Calculated properties

learned potential, on a structure that it relaxed and DFT didn't predicts that the LaIrSi2 (001) surface (Cmcm, no. 63) has a H adsorption energy from a machine-learned potential (structure relaxed with the same potential) of -0.59 eV, an energy of adsorption of CH3 from a machine-learning force field (MLFF) at the MLFF-relaxed geometry of 0.08 eV and a ΔE_H* − ΔE_CH3* (ML potential, structure optimized with the same potential) of -0.67 eV.

PET-MAD, on a structure that it relaxed and DFT didn't predicts that the NiAs-type nickel bismuthide (10-10) surface has a H adsorption energy from a machine-learned potential (structure relaxed with the same potential) of -0.50 eV, an energy of adsorption of CH3 from a machine-learning force field (MLFF) at the MLFF-relaxed geometry of 0.96 eV and a ΔE_H* − ΔE_CH3* (ML potential, structure optimized with the same potential) of -1.46 eV.

learned potential, on a structure that it relaxed and DFT didn't gives the Ir3Te2Se6 (10-11) surface (R-3, no. 148) a H adsorption energy from a machine-learned potential (structure relaxed with the same potential) of -0.95 eV, a S adsorption energy from a machine-learned potential (structure relaxed with the same potential) of -0.12 eV and an E_ads(H) − E_ads(S) (MLIP relaxation and energies) of -0.82 eV.